An Y_W center in WO3 (P21/c, monoclinic) was studied in r2SCAN with HSE06 band edges (remark: less sure for a partly filled d or f shell; the host's gap is unsure; the carriers probably lie mostly on the host's atoms), where its transition level above valence band (-1/-3) equals 1.47 eV and its transition level below conduction band (-1/-3) equals 1.64 eV.

CH3CCHC(CH2)O adsorbed on Al/Cu-terminated η2-CuAl(001) (axes b < c < a) was studied in rev-vdW-DF2, where its net Bader charge on the adsorbate equals -1.67 e, its work function change on adsorption (one adsorbate per 1.23 nm²) equals -0.15 eV and its highest harmonic wavenumber of the adsorbate equals 3078 cm-1.